According to r2SCAN, Se-substituted GaSb (F-43m, 1.56% Se occupancy on the Sb site, 2.7×10²⁰ cm⁻³) (periodically arranged neutral impurities, cell dimensions from r2SCAN+rVV10 for the undoped crystal, no spin-orbit interaction) (remark: the same calculation in HSE06 missed its lab check; the sampled k-points may miss some valleys) has an optical band gap widening (undoped host, same electron concentration, jellium background) of 0.454 eV, a conductivity effective mass of the undoped host with an equal electron concentration in jellium of 0.152 mₑ and an unscreened free-carrier plasma energy of the undoped crystal with as many electrons and a uniform neutralising background of 1.58 eV.
According to PBEsol on r2SCAN geometries, a bismuth dopant on an aluminum site in cubic nickel monoaluminide in No. 221 (chemical-potential range limited by precipitation of the pure elements or by vacancies forming spontaneously, without other compounds as competing phases) (remark: not checked against measurements) has a Bi impurity formation energy in the Ni-rich limit, referenced to bulk Bi of 1.99 eV and a Bi impurity formation energy in the Al-rich limit, referenced to bulk Bi of 3.11 eV.
At the PBE0-D3(BJ)//ωB97X-D3(BJ) level, the metathesis reaction NbH₂F₃ + AlH₃ → NbH₃F₂ + AlH₂F in the gas phase (remark: not checked against measurements) shows an enthalpy change of the reaction at 298 K of -60.8 kJ/mol.
At the r2SCAN+rVV10 level, the etch step *SbH + HF(g) → F (on 1 Ga) + *SbH-H (HF splitting its H-F bond; once the site has reacted with 1 HF) on bare GaSb(110) (1.58 nm² cell) shows a transition-state shift in the cell's outward dipole moment, referenced to the surface before the step of -0.09 e Å and a Δμ_⊥ per cell (initial surface → adsorbed products, outward positive) of -0.17 e Å.